DFT results

hexagonal molybdenum monocarbide (MoC) (P-6m2, hexagonal), Li(Mo) center, element-rich limits at μ_i = μ_i(pure element) or where a vacancy formation energy reaches zero, other compounds neglected by RPBE on r2SCAN geometries (remark: not checked against measurements) => Li impurity formation energy in the Mo-rich limit, referenced to bulk Li 3.56 eV, Li impurity formation energy in the C-rich limit, referenced to bulk Li 3.19 eV
an extra Mo atom in amorphous ZrO2, charge 0, mean over cells' lowest sites by r2SCAN+rVV10 on r2SCAN geometries (remark: not checked against measurements; a learned potential made the glass; an electronic state is unsure) => solution energy relative to bulk Mo 2.82 eV, insertion energy relative to an isolated Mo atom -3.17 eV
interstitial W atom in hydrogenated amorphous carbon (a-C:H) containing 36 at.% H, +1 charge state, Fermi level at the middle of the gap, averaged over supercells using the most stable site in each by PBEsol on r2SCAN geometries (remark: not checked against measurements; the glass is a bond-switching model; the glass settled further in some cells) => solution energy relative to bulk W 3.95 eV, insertion energy relative to an isolated W atom -5.19 eV
orthorhombic dimolybdenum carbide (Mo2C) (Pbcn, orthorhombic), Cl at a vacancy trap on the Mo sublattice, Cl in V_Mo (3 Mo, 4 C nearby), displaced host C, solution energy with vacancy formation, Cl from HCl, H2 released, μ_Mo = elemental Mo by RPBE on rescaled r2SCAN geometries (remark: not checked against measurements) => dissolution energy neglecting zero-point vibrations 4.77 eV, energy of dissolution (r2SCAN ZPVE included) 4.78 eV
Mg atom dissolved interstitially in amorphous Ta75Si25, inserted into the largest voids, then relaxed, average over sites by RPBE on r2SCAN geometries (remark: not checked against measurements; a learned potential made the glass) => solution energy relative to bulk Mg 2.37 eV
amorphous TiO2, one N2 molecule, at one cell's lowest site, centred 2.24 Å from the nearest atom of the undisturbed glass, closest contact N to Ti 2.36 Å by PBE0-D3(BJ) on r2SCAN+rVV10 geometries (remark: not checked against measurements; a learned potential made the glass; bonds of the glass change) => dissolution energy (referenced to the free gas, negative if favorable) 1.38 eV
Pd atom dissolved interstitially in amorphous InGaZnO4, +2 charge state, Fermi level at the middle of the gap, averaged over supercells using the most stable site in each by DD-PBE0 on r2SCAN geometries (remark: not checked against measurements; a learned potential made the glass) => insertion energy relative to an isolated Pd atom -3.72 eV
Ir atom dissolved interstitially in amorphous ZnSnO3, +3 charge state, Fermi level at the middle of the gap, averaged over supercells using the most stable site in each by r2SCAN+rVV10 on r2SCAN geometries (remark: not checked against measurements; a learned potential made the glass) => solution energy relative to bulk Ir 0.46 eV, insertion energy relative to an isolated Ir atom -7.11 eV
Zr (P63/mmc), Nb on Zr's site by optB86b-vdW on r2SCAN geometries (remark: not checked against measurements) => solution energy of Nb relative to bulk Nb 0.63 eV
Fe atom dissolved interstitially in amorphous HfO2, +2 charge state, Fermi level at the middle of the gap, averaged over supercells using the most stable site in each by DFT (r2SCAN) (remark: not checked against measurements; a learned potential made the glass; the glass settled further in some cells) => solution energy relative to bulk Fe 0.44 eV, insertion energy relative to an isolated Fe atom -4.19 eV
trigonal tungsten semicarbide (W2C) (P-31m, trigonal), Fe(i) center by optB86b-vdW on r2SCAN geometries (remark: not checked against measurements) => solution energy of Fe relative to bulk Fe 2.84 eV
an extra Ir atom in amorphous ZrSiO4, charge +3, Fermi level at mid-gap, mean over cells' lowest sites by HSE06 on r2SCAN geometries (remark: not checked against measurements; a learned potential made the glass) => insertion energy relative to an isolated Ir atom -3.01 eV
interstitial Ni atom in amorphous SiOC with 9% C and no H, +1 charge state, Fermi level at the middle of the gap, averaged over supercells using the most stable site in each by HSE06 on r2SCAN geometries (remark: not checked against measurements; the glass is a bond-switching model) => insertion energy relative to an isolated Ni atom -1.94 eV
cubic gold (Au) (Fm-3m, cubic), Y(Au) center by DFT (r2SCAN) (remark: not checked against measurements) => solution energy of Y relative to bulk Y -2.61 eV
one excess Pt atom in organosilicate low-k dielectric (SiCOH) with 1/4 of bridges as CH2, -1 charge state, Fermi level at the middle of the gap, averaged over supercells using the most stable site in each by r2SCAN+rVV10 on r2SCAN geometries (remark: not checked against measurements; the glass is a bond-switching model) => solution energy relative to bulk Pt 4.16 eV, insertion energy relative to an isolated Pt atom -1.95 eV
Ir atom dissolved interstitially in amorphous Y2Si2O7, -1 charge state, Fermi level at the middle of the gap, averaged over supercells using the most stable site in each by DFT (r2SCAN) (remark: not checked against measurements; a learned potential made the glass; the glass settled further in some cells) => solution energy relative to bulk Ir 4.47 eV, insertion energy relative to an isolated Ir atom -2.63 eV
excess Be atom dissolved in fluorosilicate glass (SiOF) at 7% F, +2 charge state, Fermi level at the middle of the gap, averaged over supercells using the most stable site in each by HSE06 on r2SCAN geometries (remark: not checked against measurements; the glass is a bond-switching model) => insertion energy relative to an isolated Be atom -2.77 eV
hexagonal titanium diboride (TiB2) (P6/mmm, hexagonal), Ga(Ti) center by RPBE on r2SCAN geometries (remark: not checked against measurements; may not be converged with the cell's size) => heat of solution of gallium (references: bulk Ga and bulk Ti) 5.33 eV
cubic trimolybdenum silicide (Mo3Si) (Pm-3n, cubic), Cu(Mo) center, element-rich limits at μ_i = μ_i(pure element) or where a vacancy formation energy reaches zero, other compounds neglected by RPBE on r2SCAN geometries (remark: not checked against measurements) => Cu impurity formation energy in the Mo-rich limit, referenced to bulk Cu 1.83 eV, Cu impurity formation energy in the Si-rich limit, referenced to bulk Cu 1.42 eV
NbN (P-6m2), Cd on Nb's site, rich limits set by the pure elements or spontaneous vacancies, ignoring other compounds by optB86b-vdW on r2SCAN geometries (remark: not checked against measurements; a structure wasn't relaxed in its final electronic state) => Cd impurity formation energy in the Nb-rich limit, referenced to bulk Cd 5.17 eV, Cd impurity formation energy in the N-rich limit, referenced to bulk Cd 2.50 eV
Ti5Si3 (P63/mcm), Zr on Ti's site, the lowest of the inequivalent sites, rich limits set by the pure elements or spontaneous vacancies, ignoring other compounds by DFT (r2SCAN) (remark: not checked against measurements) => Zr impurity formation energy in the Ti-rich limit, referenced to bulk Zr -0.10 eV, Zr impurity formation energy in the Si-rich limit, referenced to bulk Zr -1.41 eV
GeO2 glass, one He atom, lowest-energy site in one cell, centered 3.26 Å from the nearest atom of the pristine glass, shortest contact He–O 3.26 Å by PBE0-D3(BJ) on r2SCAN+rVV10 geometries (remark: not checked against measurements; a learned potential made the glass) => dissolution energy (referenced to the free gas, negative if favorable) -0.06 eV
an extra K atom in amorphous Cu50Ta50, relaxed from the largest voids, mean over sites by RPBE on r2SCAN geometries (remark: not checked against measurements; a learned potential made the glass) => solution energy relative to bulk K 4.29 eV, solution energy at the easiest hop's saddle against bulk K 5.62 eV
orthorhombic dinickel silicide (Ni2Si) (Pnma, orthorhombic), Rh(Si) center, element-rich limits at μ_i = μ_i(pure element) or where a vacancy formation energy reaches zero, other compounds neglected by DFT (r2SCAN) (remark: not checked against measurements) => Rh impurity formation energy in the Ni-rich limit, referenced to bulk Rh 0.73 eV, Rh impurity formation energy in the Si-rich limit, referenced to bulk Rh 2.31 eV
an extra Ge atom in amorphous Zr2Al2O7, charge +2, Fermi level at mid-gap, mean over cells' lowest sites by PBEsol on r2SCAN geometries (remark: not checked against measurements; a learned potential made the glass) => solution energy relative to bulk Ge 0.74 eV, insertion energy relative to an isolated Ge atom -3.41 eV
orthorhombic zirconium disilicide (ZrSi2) (Cmcm, orthorhombic), Mg(Si) center, most stable of the symmetry-inequivalent sites by DFT (r2SCAN) (remark: not checked against measurements) => heat of solution of magnesium (references: bulk Mg and bulk Si) 0.57 eV
cubic OsAl (Pm-3m, cubic), Ni(Al) center, element-rich limits at μ_i = μ_i(pure element) or where a vacancy formation energy reaches zero, other compounds neglected by RPBE on r2SCAN geometries (remark: not checked against measurements) => Ni impurity formation energy in the Os-rich limit, referenced to bulk Ni 0.66 eV, Ni impurity formation energy in the Al-rich limit, referenced to bulk Ni 1.38 eV
Co atom dissolved interstitially in amorphous Nb2O5, defect charge 0, energetically preferred site of each cell, arithmetic mean over cells by DD-PBE0 on r2SCAN geometries (remark: not checked against measurements; a learned potential made the glass; charge or spin leaves the guest in some cells; an electronic state is unsure) => insertion energy relative to an isolated Co atom -2.69 eV
hexagonal Ti2AlN (P63/mmc, hexagonal), Re(Ti) center by RPBE on r2SCAN geometries (remark: not checked against measurements) => heat of solution of rhenium (references: bulk Re and bulk Ti) 2.26 eV
Ir atom dissolved interstitially in amorphous TiO2, +3 charge state, Fermi level at the middle of the gap, averaged over supercells using the most stable site in each by r2SCAN+rVV10 on r2SCAN geometries (remark: not checked against measurements; a learned potential made the glass) => solution energy relative to bulk Ir 0.01 eV, insertion energy relative to an isolated Ir atom -7.56 eV
cubic niobium(IV) carbide (NbC) (Fm-3m, cubic), Zn(C) center by RPBE on r2SCAN geometries (remark: not checked against measurements; the ideal crystal is unstable in this method) => solution energy of Zn relative to bulk Zn and diamond 3.25 eV
Co atom dissolved interstitially in amorphous MgAl2O4, defect charge 0, energetically preferred site of each cell, arithmetic mean over cells by PBEsol on r2SCAN geometries (remark: not checked against measurements; a learned potential made the glass; an electronic state is unsure) => solution energy relative to bulk Co 3.37 eV, insertion energy relative to an isolated Co atom -2.45 eV